Simulation summary

IrB (Pnma) by LDA (remark: doubtful: it includes the strain energy of another functional's geometry) → ΔEf -0.19 eV atom⁻¹
BaSbAs2 (C2/m) by PBEsol → ΔEf -0.63 eV atom⁻¹